Crystal & Symmetry & Functional & Remark & Mean electron effective mass [electron masses] \\
\hline
CaMgGe & P4/nmm & HSEsol & doubtful & 0.41 \\
AlInGa4P4Sb2 & P1 & DFT-PBEsol & doubtful: it relaxed to a cell whose proportions differ from the given one's by over 8% & 0.22 \\
KHI2 & P63/mmc & DFT-PBEsol & - & 0.45 \\
LiZrPdAl & F-43m & mTASK & - & 1.09 \\
BiFeB2O6 & R-3 & HISS & not the ground state & 1.99 \\
Ba2SiSe5 & Cm & DFT (LDA) & - & 0.79 \\
KNa2SbO4 & I-42m & DFT-PBEsol & - & 0.45 \\
Li2AgSbS4 & I-42m & DFT-PBEsol & - & 0.26 \\